SiOCH model surface of methylated a-SiO2 (2.8 Si-CH3/nm², 1.4 OH/nm²), reaction O-H* + SiMe3(NHSiMe3) → O-SiMe3* + SiMe3(NH2) (SiMe3(NHSiMe3) = hexamethyldisilazane), 1.45 nm² cell / HSE06-D3(BJ)//r2SCAN+rVV10 (remark: r2SCAN+rVV10 missed its lab check on barriers; one patch of a glass that a learned potential made; the slab may have a lower form) / activation barrier (from the adsorbed state): 0.84 eV / transition-state energy (relative to the separated reactants): -0.29 eV
adsorbate-free Si(001)-(2×1), reaction GeH4(g) → GeH3* + H* (dissociative adsorption) at facing atoms of two dimer rows (bare Si and bare Si), 2.36 nm² cell / HSE06-D3(BJ)//r2SCAN+rVV10 (remark: r2SCAN+rVV10 missed its lab check on barriers; a state with two lone dangling bonds may have a lower, spin-polarized form) / activation barrier (from the adsorbed state): 0.01 eV / transition-state energy (relative to the separated reactants): -0.60 eV / reverse barrier: 1.56 eV / overall barrier (largest rise from any state to a later one): 0.01 eV